First-principles data

compound  system  method  remark  result
bilayer of MoSiGeN4 (N-Ge-N-Mo-N-Si-N from the bottom) on MoSi2N4 in AbBcBbA BaAcAaB stacking  bottom-up stacking notation, uppercase anions, strained into a commensurate 1×1 cell  rev-vdW-DF2  not checked against measurements  valence band maximum relative to the vacuum above -4.853 eV; conduction band minimum relative to the vacuum above -3.942 eV
parallel (P) GaSe-type AlSe on HfSe2, stacked AbC AbbA from bottom to top  bottom-up stacking notation, uppercase anions, strained into a commensurate 1×1 cell  DFT (LDA)  not checked against measurements  valence band maximum relative to the vacuum above -5.478 eV; conduction band minimum relative to the vacuum above -5.153 eV
a bilayer of GaSe-type Ga2SSe (Se-Ga-Ga-S from the bottom) on GaS in AbbA BccB stacking  sites lettered from the bottom, anions in capitals, strained to a common lattice  HSE06 on r2SCAN+rVV10 geometries  not checked against measurements  valence band maximum relative to the vacuum above (at 0.17 of the way from Γ to K) -6.519 eV; share of the valence band maximum on layer 1 from the bottom 36 %; share of the valence band maximum on layer 2 from the bottom 64 %; conduction band minimum relative to the vacuum above (at M) -3.836 eV; share of the conduction band minimum on layer 1 from the bottom 92 %; share of the conduction band minimum on layer 2 from the bottom 8 %
6-layer WSe2 with the layer registry AbA/BcB/CaC/BcB/CaC/BcB  anion positions in capital letters, lowest atomic plane first  rev-vdW-DF2  not checked against measurements  valence band maximum relative to the vacuum above -5.050 eV; conduction band minimum relative to the vacuum above -4.015 eV